Calculated properties

We ran r²SCAN+U on the (100) face of MnOF (C2/m) (F termination above Mn2O2) and found that its outer atoms move out from slab middle (F) is -0.05 Å. We ran DFT (r2SCAN) on the (10-1) face of strontium lanthanum rhodium oxide SrLa2RhO6 (P21/c) (O termination above O, O and La) and found that its outer atoms move out from slab middle (O) is -0.32 Å. When the (10-10) face of calcium tin germanide Ca6Sn2Ge (P-62m) (a half layer of Ca2Ge termination above Ca) is calculated with DFT (r2SCAN), the outer atoms move out from slab middle (Ge) is -0.42 Å. We ran DFT (r2SCAN) on the (131) face of scandium germanide ScGe3 (Cmcm) (2 Ge termination above Ge) and found that its outer atoms move out from slab middle (Ge) is -0.03 Å.